Calculated properties

Formula  Space group  System  Method  Remark  Result
CaSrTi2O6  P4/mmm, #123  under 3 GPa  r2SCAN meta-GGA  doubtful  hole conductivity effective mass (directional harmonic mean) 1.141 m0
Cs2PbO3  Cmcm  +3% biaxial strain in the (001) plane  DFT (PBEsol)  doubtful  hole conductivity effective mass (directional harmonic mean) 2.389 m0; strain energy 9.110 meV/atom
AlCu2GaO4  P-3m1  -  DFT (PBEsol)  doubtful  hole conductivity effective mass (directional harmonic mean) 3.927 m0
CaTlScN2  R3m, #160  -  DFT (PBEsol)  -  hole conductivity effective mass (directional harmonic mean) 1.940 m0
Mg3ZnS3Se  Pmm2, #25  -  PW91  doubtful  hole conductivity effective mass (directional harmonic mean) 0.627 m0
SnSi5C6  P3m1, #156  (10-10) in-plane biaxial strain of -1.2%  DFT (PBEsol)  -  hole conductivity effective mass (directional harmonic mean) 0.615 m0; strain energy 5.096 meV/atom; average in-plane stress (tensile positive) -6.058 GPa
AsI3  R-3, #148  -  DFT-LDA  doubtful  hole conductivity effective mass (directional harmonic mean) 1.150 m0
Ge3N4  I-43d, #220  +2.4% [110] uniaxial strain  DFT-LDA  doubtful  hole conductivity effective mass (directional harmonic mean) 1.470 m0
LaYNb2O8  C2  +1.12% shear strain between [001] and [010]  DFT (PBE)  doubtful  hole conductivity effective mass (directional harmonic mean) 1.797 m0
Sn3SiO8  P2/m, #10  -  DFT (PBEsol)  -  hole conductivity effective mass (directional harmonic mean) 1.549 m0
HfZrGeO6  P3m1, #156  -  PBEsol+U  -  hole conductivity effective mass (directional harmonic mean) 0.965 m0
NaAg4Br5  C2/m, #12  (001) in-plane biaxial strain of +1.6%  GFN1-xTB (tight binding)  doubtful  hole conductivity effective mass (directional harmonic mean) 1.033 m0
TiC  P63mc  -  r2SCAN meta-GGA  -  hole conductivity effective mass (directional harmonic mean) 0.278 m0
GeSi5N8  I-4, #82  -  r2SCAN+D3(BJ)-ATM  doubtful  hole conductivity effective mass (directional harmonic mean) 1.406 m0
Sn3SiC4  P-43m  +1.6% biaxial strain in the (001) plane, other dimensions held  LAK  -  hole conductivity effective mass (directional harmonic mean) 0.439 m0; strain energy 7.965 meV/atom; average in-plane stress (tensile positive) 5.247 GPa
KSrHfBiO6  F-43m, #216  (001) in-plane biaxial strain of +2.25%  r2SCAN meta-GGA  doubtful  hole conductivity effective mass (directional harmonic mean) 1.379 m0